aqueous conversion of [B(C2H4NO2)(C2H5NO2)(OH)2] (tetrahedral, singlet, ligand bound by 1 amine N and 1 carboxyl O, protonated at amine N) to [B(C2H4NO2)2(OH)] (tetrahedral, singlet, ligand bound by 2 amine N and 1 carboxyl O), balanced by liquid water; ligand, in any protonation state: glycinate by PBE0-D3(BJ)/SMD//B3LYP-D4 with no outer waters (remark: not checked against measurements) => standard ΔG at 25 °C -4.6 kJ/mol
aqueous conversion of [Pt(C2H7NO)2]²⁺ (square planar, singlet, ligand bound by 2 alcohol OH and 2 amine N, protonated at coordinated alcohol O ×2) to [Pt(C2H7NO)2(H2O)]²⁺ (square planar, singlet, ligand bound by 1 alcohol OH and 2 amine N, protonated at alcohol O and coordinated alcohol O), balanced by liquid water; ligand, in any protonation state: ethanolamine by r2SCAN-D4/SMD//B3LYP-D4 with no outer waters (remark: not checked against measurements) => standard ΔG at 25 °C 3.8 kJ/mol
aqueous conversion of [Co(NH2OH)3(H2O)3]²⁺ (octahedral, quartet, ligand bound by 1 O on N and 2 amine N, protonated at O on N ×2 and amine N) to [Co(NH2OH)3(H2O)3]²⁺ (octahedral, quartet, ligand bound by 2 O on N and 1 amine N, protonated at O on N and amine N ×2), ligand, in any protonation state: hydroxylamine by PBE0-D3(BJ)/SMD//B3LYP-D4 with no outer waters (remark: not checked against measurements) => standard ΔG at 25 °C 6.0 kJ/mol
aqueous conversion of [Ge(H3SiO4)2(OH)3]⁻ (trigonal bipyramidal, singlet, ligand bound by 2 O, protonated at O ×6) to [GeO(H3SiO4)2(OH)]⁻ (tetrahedral, singlet, ligand bound by 2 O, protonated at O ×6), balanced by liquid water; ligand, in any protonation state: silicate by LC-ωPBE-D3(BJ)/SMD//B3LYP-D4 with no outer waters (remark: not checked against measurements) => standard ΔG at 25 °C 6.9 kJ/mol
aqueous conversion of [Hg(SO4)2(H2O)4]²⁻ (octahedral, singlet, ligand bound by 2 sulfuryl O) to [Hg(SO4)2(H2O)3]²⁻ (square pyramidal, singlet, ligand bound by 2 sulfuryl O), balanced by liquid water; ligand, in any protonation state: sulfate by ωB97M-V/SMD//B3LYP-D4 with no outer waters (remark: not checked against measurements) => standard ΔG at 25 °C -6.8 kJ/mol
the aqueous conversion of [Cr(SO4)(OH)(H2O)4] (octahedral, quartet, ligand bound by 1 sulfuryl O) to [Cr(SO4)(OH)(H2O)3] (octahedral, quartet, ligand bound by 2 sulfuryl O), balanced by liquid water; ligand, in any protonation state: sulfate by r2SCAN-D4/SMD//B3LYP-D4 with no outer waters (remark: not checked against measurements) => standard ΔG at 25 °C 14.4 kJ/mol
the aqueous conversion of [Pb(HSO4)(H2O)6]⁺ (pentagonal bipyramidal, singlet, ligand bound by 1 sulfuryl O, protonated at sulfuryl O) to [Pb(HSO4)(H2O)4]⁺ (square pyramidal, singlet, ligand bound by 1 sulfuryl O, protonated at sulfuryl O), balanced by liquid water; ligand, in any protonation state: sulfate by ωB97M-V/SMD//B3LYP-D4 with 12 explicit outer waters and a learned potential's vibrations (remark: not checked against measurements; unsure by about 10 kJ/mol) => standard ΔG at 25 °C 5.0 kJ/mol
aqueous conversion of [Cr(C2H6NO)(H2O)4]²⁺ (octahedral, quartet, ligand bound by 1 alcohol O and 1 amine N) to [Cr(C2H7NO)(OH)(H2O)3]²⁺ (octahedral, quartet, ligand bound by 1 alcohol OH and 1 amine N, protonated at coordinated alcohol O), balanced by liquid water; ligand, in any protonation state: ethanolamine by ωB97M-V/SMD//B3LYP-D4 with 12 explicit outer waters and a learned potential's vibrations (remark: not checked against measurements; unsure by about 10 kJ/mol) => standard ΔG at 25 °C 17.0 kJ/mol